We ran HSE on Re_Zr in monoclinic ZrO₂ in P2₁/c (lowest-energy structure taken separately for each charge) (remark: the supercell may bias an open shell's anisotropy; not checked against measurements) and found that its change in formation energy at a hydrostatic volume change of -1.5% (charge +2, Fermi level at the valence band top) is -109 meV, its change in formation energy at a hydrostatic volume change of +1.5% (charge +2, Fermi level at the valence band top) is 74 meV, its change in formation energy at -2% biaxial strain in the (001) plane (charge +2, Fermi level at the valence band top) is -462 meV, its change in formation energy at +2% biaxial strain in the (001) plane (charge +2, Fermi level at the valence band top) is 243 meV, its change in formation energy at -1% strain under uniaxial stress along [100] (charge +2, Fermi level at the valence band top) is -92 meV and its change in formation energy at +1% strain under uniaxial stress along [100] (charge +2, Fermi level at the valence band top) is 88 meV.